- orthorhombic In₂NAs (space group Pmn2₁, orthorhombic), ε_biaxial = +2.4%, strain plane (001) in the ordered-cell basis: PBEsol+D3 calculated highest occupied to lowest unoccupied eigenvalue gap 0.000 eV
- BAs (space group P3m1), sheet, 1 layer: PW91 calculated minimum vertical band gap 0.768 eV [expt.: bulk BAs (F-43m): smallest direct gap = 4.12 eV (298 K, ellipsometry)]